RPBE on rescaled r2SCAN geometries predicts that a P interstitial in CoSi (#198) (host Si forced off its site and replaced there by P, exposed to 1 bar PH3 + 1 bar H2, compound formation suppressed) (remark: not checked against measurements) has a common logarithm of the equilibrium P-to-host atom ratio in solid solution at 100 °C of -71.7, a common logarithm of the equilibrium P-to-host atom ratio in solid solution at 400 °C of -39.4 and a common logarithm of the equilibrium P-to-host atom ratio in solid solution at 800 °C of -24.3.